First-principles data

formula	theory	remark	result	measured
interface between TiIr3 and AlN(0001)	r2SCAN with HSE06 band edges	this method failed its lab check	n-SBH 3.35 eV; p-SBH 2.26 eV	-
tetragonal Si3Ge(112) [diamond structure (110)]/hexagonal GaN(11-20) stack	r2SCAN+rVV10 with HSE06 band edges	-	valence band offset (film relative to the substrate) 1.93 eV; conduction band offset (film relative to the substrate) -0.45 eV	-
Ti3Pd5 on ZnTe(110)	r2SCAN with HSE06 band edges	this method failed its lab check	n-SBH 0.95 eV; p-SBH 1.01 eV	-
1L MoSe2 contacted by Mo(110)	r2SCAN+rVV10	-	unrelaxed work of separation W_sep 1.526 J/m2; interlayer distance 2.47 Å; contact work function 4.766 eV; sheet-induced vacuum level shift -0.252 eV	-
Pb(001) on a LaAlO3(11−20) substrate	r2SCAN+rVV10 with HSE06 band edges	-	n-SBH 1.56 eV	-
film of tetragonal Cu2ZnSiTe4(001) on cubic InAs(100)	r2SCAN+rVV10	-	work per unit area to separate the interface into two free surfaces 1.13 J/m2; smallest cross-interface atomic separation 2.36 Å; interfacial dipole shift -0.48 eV	-
1L MoSe2 contacted by Sn(100)	r2SCAN+rVV10	-	unrelaxed work of separation W_sep 0.412 J/m2; interlayer distance 3.303 Å; contact work function 4.213 eV; sheet-induced vacuum level shift 0.302 eV	-
Au(001) on an YAlO3(100) substrate	r2SCAN+rVV10	-	interfacial distance 2.24 Å	-
Au(001) on a corundum-type Al2O3(01−12) substrate	r2SCAN+rVV10	this method failed a lab check: a work of adhesion's change between two substrates	reversible work per unit area to separate the interface into two free surfaces 0.88 J/m2; work of adhesion (limited to the metal's work of cohesion) 0.88 J/m2; θ_c 112 °	Au on Al2O3: work of adhesion 0.265 J/m² (liquid metal, sessile drop)
Rh(111) on ThO2(110) (fluorite structure)	r2SCAN+rVV10 with HSE06 band edges	-	n-SBH 3.57 eV	-
film of body-centered tetragonal In(110) on wurtzite-derived Mg2PN3(100)	r2SCAN+rVV10	-	smallest cross-interface atomic separation 2.28 Å; interfacial dipole shift 1.74 eV	-
amorphous Ti0.9Ta0.1O1.76N0.2 on GaN	r2SCAN with hybrid band edges	a learned potential made the glass	valence band discontinuity (barrier for holes from the semiconductor into the insulator) 0.423 eV	-
film of cubic LaPb3(110) on rhombohedral GeTe(11-20)	r2SCAN+rVV10	this method failed a lab check: work of separation	work per unit area to separate the interface into two free surfaces 0.94 J/m2	-
crystalline Ta3Mo–a-Al2O3 interface, with 7 O/nm² at the interface	r2SCAN meta-GGA	a learned potential made the glass	metal work function after separation from the dielectric 5.051 eV; unrelaxed work of separation 2.186 J/m2	-
cubic Ge(110)/tetragonal AlInP2(100) [zincblende (110)] stack, fit 3	r2SCAN+rVV10 with HSE06 band edges	this method missed its lab check	valence band offset (film relative to the substrate) 1.31 eV; conduction band offset (film relative to the substrate) -0.21 eV	-
interface between Be and GaAs(001)	r2SCAN meta-GGA	-	interfacial energy per unit area (γ_int) 1.60 J/m2	-